At the B2GP-PLYP-D3(BJ)//ωB97X-D3(BJ) level, the gas-phase dissociation BCl2(hmds) → BCl(hmds) + Cl (hmds: bis(trimethylsilyl)amido) (remark: not checked against measurements) shows a bond dissociation energy at 0 K of 4.88 eV. At the CCSD(T)//ωB97X-D3(BJ) level, the gas-phase dissociation Ir(Me-amd) → Ir + Me-amd (Me-amd: N,N'-dimethylacetamidinato) (remark: not checked against measurements; includes a large, rough spin-orbit shift) shows a bond dissociation energy at 0 K of 3.18 eV. According to PBE0-D3(BJ)//ωB97X-D3(BJ), the gas-phase dissociation Cr(CO)4(NCMe) → Cr(CO)3(NCMe) + CO (NCMe: acetonitrile) (remark: not checked against measurements) has a bond dissociation energy at 0 K of 1.40 eV. According to CCSD(T)//ωB97X-D3(BJ), the gas-phase dissociation ScCl2(NMe2) → ScCl2 + NMe2 (remark: not checked against measurements) has a bond dissociation energy at 0 K of 4.32 eV. According to CCSD(T)//ωB97X-D3(BJ), the gas-phase dissociation GeCl3(OEt) → GeCl2(OEt) + Cl (remark: not checked against measurements) has a bond dissociation energy at 0 K of 3.96 eV. According to ωB97M-V//ωB97X-D3(BJ), the gas-phase dissociation LaEt2(NH2) → LaEt2 + NH2 (remark: not checked against measurements) has a bond dissociation energy at 0 K of 4.18 eV. At the ωB97M-V//ωB97X-D3(BJ) level, the gas-phase dissociation Ti(MeCp)H3 → Ti(MeCp)H2 + H (remark: not checked against measurements) shows a bond dissociation energy at 0 K of 2.31 eV. According to B2GP-PLYP-D3(BJ)//ωB97X-D3(BJ), the gas-phase dissociation Ti(SiMe3)(OMe)3 → Ti(SiMe3)(OMe)2 + OCH3 (remark: not checked against measurements) has a bond dissociation energy at 0 K of 4.67 eV. According to PBE0-D3(BJ)//ωB97X-D3(BJ), loss of the acac ligand from gas-phase PtF(acac) to give PtF (acac: acetylacetonato) (remark: not checked against measurements) has a bond dissociation energy at 0 K of 3.83 eV. According to ωB97M-V//ωB97X-D3(BJ), the gas-phase dissociation SnMe3(NiPr2) → SnMe3 + NiPr2 (remark: not checked against measurements) has a bond dissociation energy at 0 K of 2.69 eV. According to ωB97M-V//ωB97X-D3(BJ), gas-phase Nb(t-Bu)Cl4 → NbCl4 + t-Bu (remark: not checked against measurements) has a bond dissociation energy at 0 K of 1.12 eV. At the B2GP-PLYP-D3(BJ)//ωB97X-D3(BJ) level, the gas-phase dissociation ScCl3(PMe3) → ScCl2(PMe3) + Cl (remark: not checked against measurements) shows a bond dissociation energy at 0 K of 5.58 eV. According to r²SCAN-D4//ωB97X-D3(BJ), the gas-phase dissociation GeF(hmds) → GeF + hmds (hmds: bis(trimethylsilyl)amido) (remark: not checked against measurements) has a bond dissociation energy at 0 K of 3.88 eV. According to CCSD(T)//ωB97X-D3(BJ), the dissociation of CF3CHFCF3 into CF3CHFCF2 and F in the gas phase (parent molecule: 1,1,1,2,3,3,3-heptafluoropropane) (remark: not checked against measurements) has a bond dissociation energy at 0 K of 5.32 eV. At the r²SCAN-D4//ωB97X-D3(BJ) level, the gas-phase dissociation BCpMe2 → BCpMe + CH3 (remark: not checked against measurements) shows a bond dissociation energy at 0 K of 3.71 eV. According to ωB97M-V//ωB97X-D3(BJ), the gas-phase dissociation Ni(Me-amd)2 → Ni(Me-amd) + Me-amd (Me-amd: N,N'-dimethylacetamidinato) (remark: not checked against measurements) has a bond dissociation energy at 0 K of 3.60 eV. According to B2GP-PLYP-D3(BJ)//ωB97X-D3(BJ), the gas-phase dissociation MgCl(NEtMe) → MgCl + NEtMe (remark: not checked against measurements) has a bond dissociation energy at 0 K of 2.90 eV. At the ωB97M-V//ωB97X-D3(BJ) level, the gas-phase dissociation SbCl2(NEt2) → SbCl2 + NEt2 (remark: not checked against measurements) shows a bond dissociation energy at 0 K of 2.35 eV. According to ωB97M-V//ωB97X-D3(BJ), the gas-phase dissociation MgCp2(NH3) → MgCp2 + NH3 (remark: not checked against measurements) has a bond dissociation energy at 0 K of 0.37 eV. According to r²SCAN-D4//ωB97X-D3(BJ), the gas-phase dissociation NbCl5(NHMe2) → NbCl4(NHMe2) + Cl (remark: not checked against measurements) has a bond dissociation energy at 0 K of 3.13 eV. At the ωB97M-V//ωB97X-D3(BJ) level, the reaction Co(CF3)(CO)3(g) → Co(CO)3(g) + CF3(g) (remark: not checked against measurements; the double hybrid and the other functionals disagree; a ground state's spin is unsure) shows a bond dissociation energy at 0 K of 2.07 eV. According to CCSD(T)//ωB97X-D3(BJ), the gas-phase dissociation TiCp(NMe2) → TiCp + NMe2 (remark: not checked against measurements; a ground state's spin is unsure) has a bond dissociation energy at 0 K of 3.84 eV. According to B2GP-PLYP-D3(BJ)//ωB97X-D3(BJ), the reaction Cr(CO)4(OH2)(g) → Cr(CO)4(g) + H2O(g) (remark: not checked against measurements) has a bond dissociation energy at 0 K of 1.22 eV. According to ωB97M-V//ωB97X-D3(BJ), the gas-phase dissociation SeCl(NEt2) → SeCl + NEt2 (remark: not checked against measurements) has a bond dissociation energy at 0 K of 2.27 eV. According to CCSD(T)//ωB97X-D3(BJ), the gas-phase dissociation SiMe2(NHtBu) → SiMe(NHtBu) + CH3 (remark: not checked against measurements) has a bond dissociation energy at 0 K of 1.96 eV. According to ωB97M-V//ωB97X-D3(BJ), the gas-phase dissociation Zr(NHMe)(NMe2)3 → Zr(NMe2)3 + NHMe (remark: not checked against measurements) has a bond dissociation energy at 0 K of 4.00 eV. According to PBE0-D3(BJ)//ωB97X-D3(BJ), the reaction TaCl4(NiPr2)(g) → TaCl4(g) + NiPr2(g) (remark: not checked against measurements) has a bond dissociation energy at 0 K of 3.22 eV. According to r²SCAN-D4//ωB97X-D3(BJ), the gas-phase dissociation CrCp(CO)(NO) → Cr(CO)(NO) + Cp (remark: not checked against measurements) has a bond dissociation energy at 0 K of 3.84 eV. At the B2GP-PLYP-D3(BJ)//ωB97X-D3(BJ) level, the gas-phase dissociation GaH2(hmds) → GaH(hmds) + H (hmds: bis(trimethylsilyl)amido) (remark: not checked against measurements) shows a bond dissociation energy at 0 K of 3.31 eV. According to PBE0-D3(BJ)//ωB97X-D3(BJ), the gas-phase dissociation Fe(cod) → Fe + cod (cod: 1,5-cyclooctadiene) (remark: not checked against measurements) has a bond dissociation energy at 0 K of 1.08 eV. According to ωB97M-V//ωB97X-D3(BJ), the gas-phase dissociation PdF(acac) → Pd(acac) + F (acac: acetylacetonato) (remark: not checked against measurements) has a bond dissociation energy at 0 K of 3.42 eV. At the CCSD(T)//ωB97X-D3(BJ) level, the gas-phase dissociation YEt2(OH) → YEt2 + OH (remark: not checked against measurements) shows a bond dissociation energy at 0 K of 5.62 eV.